crystal, space group, method, result
BiSb3S6, P21/m, r²SCAN+rVV10, bulk elastic modulus 34 GPa
C₁₂H₁₁N₅O₆S, P1̄, r²SCAN+rVV10 shifted to the HSE06 gap, direct absorption edge (α = 1 μm⁻¹) 3.34 eV; theoretical optical absorption onset relative to Eg 0.20 eV; direct absorption edge (α = 10 μm⁻¹) 3.95 eV; direct contribution to the absorption coefficient at 589 nm 0.00 per μm; ideal solar cell efficiency for a 0.5 μm thick absorber with direct absorption only 1.2 %
Ga₄Pt₂ScY, Amm2, DFT-r2SCAN, average imaginary part of the interband relative permittivity (800–2500 nm) 25
Mn₂Np, Fd3̄m, DFT-r2SCAN, E_form -0.02 eV/atom
Al₇CuLaCa, P4mm, DFT-r2SCAN, average imaginary part of the interband relative permittivity (800–2500 nm) 46
Pd₃K₄CsF₁₂, Im3̄, DFT-r2SCAN, mean Bader charge on cesium atoms 0.93 e; mean Bader charge on potassium atoms 0.90 e; mean Bader charge on palladium atoms 1.26 e; mean Bader charge on fluorine atoms -0.69 e
Be₁₂Co, I4/mmm, DFT-r2SCAN, spectral position of the reflectivity minimum 570 nm; reflectivity at the dip 46 %
C20H24CdCl2N8, P-1, r²SCAN+rVV10 shifted to the HSE06 gap, long-wavelength refractive index 1.78; high-frequency dielectric constant 3.17; index of refraction n for 589 nm light 1.83; static electronic birefringence 0.330; 589 nm birefringence 0.378; Abbe number Vd 19
AlAu₂Sr, Pnma, DFT-r2SCAN, interband contribution to ε2 at 3 eV 6.0; interband contribution to ε2 at 5 eV 4.4
Sn₄Pd₂EuNa, Amm2, DFT-r2SCAN, theoretical Eg 0.00 eV
YCsSeS, P3̄m1, r²SCAN+rVV10 shifted to the HSE06 gap, direct absorption edge (α = 1 μm⁻¹) 3.42 eV; theoretical optical absorption onset relative to Eg 0.86 eV; direct absorption edge (α = 10 μm⁻¹) 3.66 eV; direct contribution to the absorption coefficient at 589 nm 0.00 per μm; ideal solar cell efficiency for a 0.5 μm thick absorber with direct absorption only 1.1 %
C₇H₅N₅, P2₁/m, r²SCAN+rVV10, C 2p orbital occupancy per atom 2.6; mean energy of the filled carbon 2p states measured from the valence band edge -4.98 eV; H 1s orbital occupancy per atom 0.7; mean energy of the filled hydrogen 1s states measured from the valence band edge -5.23 eV; N 2p orbital occupancy per atom 3.5; mean energy of the filled nitrogen 2p states measured from the valence band edge -3.63 eV
In15SnO24, C2, DFT-r2SCAN, In 5s orbital occupancy per atom 0.6; DOS-weighted average of E − EF over occupied In 5s states -7.55 eV; In 5p orbital occupancy per atom 0.7; DOS-weighted average of E − EF over occupied In 5p states -5.82 eV; Sn 5s orbital occupancy per atom 0.7; DOS-weighted average of E − EF over occupied Sn 5s states -9.25 eV
Ir₇V, Fm3̄m, DFT-r2SCAN, interband contribution to ε2 at 3 eV 23; interband contribution to ε2 at 5 eV 9.2
Nb₂Na₂O₅Cl₂, I4/mmm, DFT-r2SCAN, electron mass m* in the basal (ab) plane 0.30 m_0
Sr₄N₂ClF, R3̄m, r²SCAN with spin–orbit coupling, r2SCAN band gap with spin-orbit coupling 2.10 eV
YLaBa₃S₆, R3̄c, DFT-HSE06, theoretical Eg 3.12 eV
PuRb₂O₂Cl₄, C2/m, r²SCAN+U, minimum plutonium–oxygen bond distance d_min 1.73 Å; minimum plutonium–chlorine bond distance d_min 2.68 Å; minimum rubidium–chlorine bond distance d_min 3.38 Å
Zr10Bi3Sb3, P-62m, DFT-r2SCAN, cell volume per atom 23.2 A^3/atom
Ni2TiSi, P63/mmc, DFT-r2SCAN, interband contribution to ε2 at 0.5 eV 4.2; interband contribution to ε2 at 0.75 eV 10; interband contribution to ε2 at 1 eV 32; interband contribution to ε2 at 1.25 eV 33; interband contribution to ε2 at 1.5 eV 16; interband contribution to ε2 at 2 eV 19
TaTi₂HfN₄, P2/m, DFT-r2SCAN, zz component of the Hf electric-field-gradient tensor in its principal axis system 1.83 ×10²¹ V/m²; η of the EFG at Hf 0.84; abs(CQ) for Hf 149 MHz; highest ν_NQR(Hf) 29.6 MHz; zz component of the Ta electric-field-gradient tensor in its principal axis system 1.65 ×10²¹ V/m²; η of the EFG at Ta 0.83
AgPdHfMg, F4̄3m, DFT-r2SCAN, Hf 5d orbital occupancy per atom 3.2; DOS-weighted average of E − EF over occupied Hf 5d states -2.33 eV; Pd 4d orbital occupancy per atom 9.3; DOS-weighted average of E − EF over occupied Pd 4d states -3.53 eV; Ag 4d orbital occupancy per atom 9.7; DOS-weighted average of E − EF over occupied Ag 4d states -5.72 eV
AuPt₂LaSi, P4/nmm, DFT-r2SCAN, hyperbolic bandwidth 0.00 eV; average imaginary part of the interband relative permittivity (800–2500 nm) 30
Sc3Rh2Ir, P-3m1, DFT-r2SCAN, real dielectric function ε1(633 nm) -7.5; imaginary part of the dielectric function at 633 nm 10